Computed values

Formula & Case & Method & Remark & a$_{iso}$(⁷³Ge) [MHz] & Uniaxial part (A∥ − A$_{iso}$)/2 of the Ge-73 hyperfine tensor [MHz] \\
\hline
zinc-blende Si$_{0.5}$Ge$_{0.5}$ & N$_{Si}$ defect, an ordered alloy, charge 0, spin 1/2, about Td symmetry, nucleus: Ge with 4 Si at 2.40 to 2.41 Å, 8.05 Å from the atom with the most spin, mean of 12 alike & HSE & rough, as it's sensitive to the k-mesh; the isotropic part lacks core polarization & -4.28 & -0.10 \\